ωB97X-D3(BJ) predicts that the exchange reaction BH2CH3(g) + SiH4(g) → BH3(g) + SiH3CH3(g) has a distance between the newly bonded B and H atoms in the first product of 1.20 Å, a first-product Mayer bond order for the newly created B–H bond of 0.98, a q_Hirshfeld(B) in product 1 of 0.18 e, a new Si–C bond length in the second product of 1.87 Å, a MBO(Si–C) for the new bond in the second product of 1.10 and a Hirshfeld charge of the silicon atom in the second product of 0.31 e.